At the PET-MAD-S 1.6 (machine-learned potential) level, a neutral vacant Au site (Va_Au) in Sr2Au [Pnnm] (24-atom cell, Au-rich) shows an E_form of 1.59 eV. At the r2SCAN+D3(BJ)-ATM+SOC level, the (0001) face of Ba3AlN3 [P6_3/m] (11.1 Å film) shows an EA of 1.97 eV. According to AM05, W at the Ag position (W_Ag) in delafossite silver indium oxide [R-3m] (1 in 7) (remark: doubtful: the moment doesn't fit the electron count, so bands are partly filled on this k-mesh) has a net spin magnetisation per cell of 1.591 μB and a maximum local spin moment of 1.132 μB. At the WC level, a neutral Au vacancy in ScAu4Zn3 [P4/mmm] (32-atom cell, from the pure elements) (remark: doubtful: it includes the strain energy of another functional's geometry) shows an E_form of 1.56 eV. According to SevenNet-l3i5 (machine-learned potential), Se at the F position (Se_F) in SrCuSF [P4/nmm] (1 in 8) has an energy of substitution of 6.26 eV. At the DFT-PBEsol level, neutral Rh on the P site (Rh_P) in BaRh2P2 [I4/mmm] (25-atom cell) shows an electronic density of states near the Fermi level (within about 0.4 eV) of 0.414 states/eV per atom. According to PET-OMat-S (machine-learned potential), CaPd2In7 [I4/mmm] has an elastic stiffness coefficient c44 of 23.02 GPa, a ν_VRH of 0.311, a longitudinal wave speed cL in a polycrystal of 3.413 km/s, a speed of sound (shear waves, polycrystal) of 1.789 km/s and a Debye temperature (elastic) of 206.7 K. According to DFT-r2SCAN, the (110) face of Sc4HfRu [P4/mmm] (4.5 Å film) has an average nearest-neighbour interatomic distance of 2.757 angstrom, a z_max − z_min of the slab's atomic positions of 2.235 angstrom and a minimum distance between any two atoms of 2.570 angstrom. At the mBEEF level, Pt at the Al position (Pt_Al) in Mn2CoAl [F-43m] (1 in 8) (remark: doubtful: the moment doesn't fit the electron count, so bands are partly filled on this k-mesh) shows a net spin magnetisation per cell of 65.41 μB and a maximum local spin moment of 3.618 μB. According to DFT-HSE06, Mo substituting for W in Ta3W2 [I4/mmm] (1 in 10) has an energy of substitution of -0.25 eV. At the HSE06+D3(BJ) level, Bi5SbS3Te6 [Cm] (remark: doubtful: it includes the strain energy of another functional's geometry) shows a formation energy from the elements of -0.25 eV atom⁻¹. According to r2SCAN+D3(BJ), Cu3ZnAl2 [Imma] has an electronic density of states near the Fermi level (within about 0.4 eV) of 0.173 states/eV per atom. At the DFT-r2SCAN level, Pd substituting for Pt in CaPtGa6 [P4/mmm] (1 in 4) shows an electronic density of states near the Fermi level (within about 0.4 eV) of 0.270 states/eV per atom. At the DFT-HSE06 level, a neutral vacant Se site (Va_Se) (next to 6 La) in CaLa3Se4 [Pm-3m] (32-atom cell) shows an electronic density of states near the Fermi level (within about 0.4 eV) of 0.407 states/eV per atom. At the DFT-r2SCAN level, a neutral vacant Lu site (Va_Lu) in Ra2LuMoO6 [Fm-3m] (40-atom cell) shows a mean outward relaxation of the nearest neighbours around the defect of 0.130 angstrom and a largest displacement of a host atom of 0.142 angstrom. According to TASK, SrAu3Sn2 [P-1] has an electronic density of states near the Fermi level (within about 0.4 eV) of 0.288 states/eV per atom. At the DFT-PBEsol level, neutral Ni on the Fe site (Ni_Fe) (next to 2 Co, 4 Fe, 5 Ni and 1 Pd) in Fe6Co2PdNi3 [P2/m] (24-atom cell, from the pure elements) shows an E_form of -0.12 eV. According to DFT-r2SCAN, the (101) face of Sr2BiF2 [I4/mmm] (15.5 Å film) has a surface energy σ of 0.65 J/m^2. At the SevenNet-0 (machine-learned potential) level, CrZn7Ir [Imm2] shows a G_VRH of 6.94 GPa, a VRH-averaged elastic modulus E of 20.31 GPa, a frequency of the highest optical mode at Γ in the computed cell of 176.8 1/cm, a ΔH_mix relative to CrIr8 (I4/mmm) and CrZn8 (I4/mmm) of -87.17 meV per atom, a ν_VRH of 0.463 and a longitudinal wave speed cL in a polycrystal of 3.332 km/s. At the HISS level, Ca2MgAg3 [P-3m1] shows an electronic density of states near the Fermi level (within about 0.4 eV) of 0.427 states/eV per atom. According to DFT-r2SCAN, the (110) face of TiRhCoZn [F-43m] (8.3 Å film) has a surface energy σ of 2.33 J/m^2. According to r2SCAN+SOC, the (001) surface of VW2Si6 [C222] (12.9 Å film) (remark: doubtful: it includes the strain energy of another functional's geometry) has a surface energy σ of 2.20 J/m^2. According to DFT (LDA), the (10-11) face of lithium hexafluorozirconate (Li2ZrF6) [P-31m] (6.3 Å film) has an EA of 3.36 eV. At the DFT-r2SCAN level, Co6Pd2FeNi [Amm2] (remark: doubtful: it includes the strain energy of another functional's geometry) shows a formation energy from the elements of 0.04 eV atom⁻¹. According to MACE-MPA-0 (machine-learned potential), Pd5Ni7 [C2/m] (remark: without LO-TO splitting) has an ω_max(Γ) of 245 1/cm. At the rVV10 level, the (110) surface of W5As4 [I4/m] (20.3 Å film) shows a work function φ of 4.26 eV. At the r2SCAN+rVV10 level, Co6Fe3AlIn2 [Immm] shows a theoretical energy gap of 0.00 eV. At the HSE06+D3 level, a two-dimensional structure of Bi3Sb3S4Te5 [P1] (1 layer) (remark: doubtful) shows an EA of 4.17 eV. At the DFT-PBEsol level, the (010) face of Ca2PF [Pmmn] (8.5 Å film) shows an EA of 1.78 eV. According to DFT-HSE06, Cu substituting for Pt (next to 1 Mg and 11 Pt) in MgPt8 [I4/mmm] (1 in 24) (remark: doubtful: it includes the strain energy of another functional's geometry) has an energy of substitution of -0.06 eV. According to DFT-r2SCAN, S substituting for O (site 4 of 6) in Ta2GeO6 [Cc] (1 in 24) has an energy of substitution of 4.85 eV. At the HSE12 level, the (001) face of silver antimony sulfide (AgSbS2) [P2/c] (10.8 Å film) shows an EA of 3.71 eV.